DFT results

Formula  Space group  Case  Functional  Remark  Work function [eV]
rhombohedral SbGaSe2Te  R3m  two-dimensional crystal, 3-layer  PBE+D3(BJ)  doubtful  4.2